Formula	Symmetry	Theory	Mean atomic volume [A^3/atom]
HgAg2GeSe2Te2	Fmm2	r2SCAN+rVV10	28.9
ScLa4Mg3	P4/mmm	GGA-PBEsol	29.8
TaHfMoZrC2N2	C2/m	r²SCAN	11.4
Sc4RuCu	P4/mmm	SevenNet-0 (machine-learned potential)	19.9